compound & space group & theory & result \\
\hline
Sc4SeS3 & Cmmm & r2SCAN meta-GGA & energy of formation -2.04 eV/atom \\
Ti2AlGe3 & Amm2 & r²SCAN+rVV10 & width of the hyperbolic range of photon energy 0.00 eV; chroma C* 1; lightness L* 76; redness a* 0.00; yellowness b* -1; least plasma energy over polarisations 2.48 eV \\